Computed values

At the PBEsol level, Ir2Pb (Pnma) (remark: without LO-TO splitting) shows a highest zone-center phonon frequency of 177 cm⁻¹.
At the HSE06 level, W3Mo3Ni2 (P4mm) (remark: without LO-TO splitting) shows a highest zone-center phonon frequency of 264 cm⁻¹.
According to MACE-MPA-0 (machine-learned potential), CsScS2 (P63/mmc) (remark: without LO-TO splitting) has a highest zone-center phonon frequency of 360 cm⁻¹.
According to PBEsol, Nb5W4Mo (P4/mmm) (remark: without LO-TO splitting) has a highest zone-center phonon frequency of 262 cm⁻¹.